tetragonal Fe-Co-Ni compound Fe7Co5Ni2 [P4/mmm], platinum atom occupying an iron lattice site (site 4 of 4), 14.3% Pt substitution
functional: r²SCAN+rVV10
density of states within about 0.4 eV of the Fermi level: 0.479 states/eV per atom
spin polarisation near the Fermi level: -41.87 %
net spin moment of the cell: 28.75 μB
largest spin moment on one atom: 3.106 μB

tetragonal Pt2CaB2C [I4/mmm]
functional: optB88-vdW
density of states within about 0.4 eV of the Fermi level: 0.174 states/eV per atom

rhombohedral ruthenium iridium sulfide (RuIr3S8) [R-3]
functional: PBEsol
formation energy: -0.5 eV per atom

tetragonal ordered HgS0.25Te0.75 [P-4m2], silver atom occupying a mercury lattice site (next to 4 Te), sublattice concentration 1/16
functional: PBEsol
substitution energy: 0.4 eV

YScZnIn [F-43m], neutral In vacancy, 32-atom cell, from the pure elements
functional: HSE06
remark: doubtful: it includes the strain energy of another functional's geometry
formation energy: 1.9 eV

tetragonal niobium zinc selenide (NbZn7Se8) [P-4m2], distant dopant pair
functional: BEEF-vdW
remark: doubtful: the moment doesn't fit the electron count, so bands are partly filled on this k-mesh
net spin moment of the cell: 3.069 μB
largest spin moment on one atom: 1.004 μB

(010) orthorhombic Cd2BeSeTe2 surface [Imm2], 6.4 Å thick film
functional: r2SCAN
surface energy: 0.4 J/m²

In3Ga2Al3N8 [Cmm2], neutral H interstitial, 32-atom cell
functional: HSE06
computed widest gap near the Fermi level: 1.951 eV
computed gap between filled and empty levels: 0.000 eV

β-RbCrCl3 [C2/m], (100) surface, 12.0 Å film
functional: HISS
remark: not the ground state
computed band gap: 4.3 eV

vanadium (V), thin film exposing the (0001) face, ~11 Å thick, outermost V replaced by Nb
functional: BEEF-vdW
density of states within about 0.2 eV of the Fermi level: 1.600 states/eV per atom

triclinic tantalum tungsten molybdenum selenide (Ta2WMoSe8) [P1], neutral tungsten antisite on the selenium site (site 5 of 8), 24-atom cell, chemical potentials of the pure elements
functional: r2SCAN
remark: doubtful: it includes the strain energy of another functional's geometry
formation energy: 4.6 eV

(10-10) hexagonal Au-Cu compound Au5Cu surface [P-62m], 4.2 Å thick film
functional: r²SCAN+SOC
density of states within about 0.2 eV of the Fermi level: 0.247 states/eV per atom

tetragonal Sc-In-Sn compound Sc12In3Sn [P4/mmm]
functional: r²SCAN+rVV10
remark: doubtful: the average over energy may be far from the value at the Fermi level itself, and can even change the other way
density of states within about 0.4 eV of the Fermi level: 1.456 states/eV per atom

tetragonal Zr-Pd-Bi compound ZrPd6Bi [P4/mmm], neutral bismuth antisite on the zirconium site, supercell of 32 atoms
functional: HSE06
density of states within about 0.4 eV of the Fermi level: 0.354 states/eV per atom

(111) cubic Ba-Bi compound BaBi3 surface [Pm-3m], 8.8 Å thick film
functional: r2SCAN
surface energy: 0.3 J/m²

(10-10) trigonal Fe-Co compound Fe2Co surface [P-3m1], 13.7 Å thick film
functional: PBEsol
work function: 4.4 eV

tetragonal Sc-Ru-Ga compound ScRu2Ga2 [P4/mbm]
functional: r2SCAN
density of states within about 0.2 eV of the Fermi level: 0.343 states/eV per atom

hexagonal calcium copper arsenide (CaCuAs) [P-6m2]
functional: LDA
density of states within about 0.2 eV of the Fermi level: 0.279 states/eV per atom
mean Fermi velocity: 4.124 10⁵ m/s

monoclinic Al4Ga2P3As3 [Pm], neutral gallium antisite on the aluminum site (site 1 of 4), 24-atom cell, chemical potentials of the pure elements
functional: r2SCAN
formation energy: 0.4 eV

wolframite-type indium vanadate, arsenic atom occupying an oxygen lattice site (2-fold site), sublattice concentration 1/16
functional: PBEsol
substitution energy: 4.3 eV

CaTi2Ga4 [I4/mmm], (100) surface, 3.4 Å film
functional: PBEsol
work function: 4.5 eV

CsAgS3 [C2/c], (100) surface, 11.2 Å film
functional: r2SCAN
remark: doubtful: the gap is so narrow that the bands may be crossed or inverted
computed smallest direct gap: 0.128 eV

(100) tetragonal Fe-Pt compound Fe8Pt surface [I4/mmm], 4.3 Å thick film
functional: vdW-DF2
density of states within about 0.2 eV of the Fermi level: 1.281 states/eV per atom
spin polarisation near the Fermi level: -48.79 %
largest spin moment on one atom: 2.802 μB

(100) tetragonal Lu-Zn-Sn compound LuZnSn2 surface [P4/nmm], 6.4 Å thick film
functional: SevenNet-0 (machine-learned potential)
surface energy: 0.7 J/m²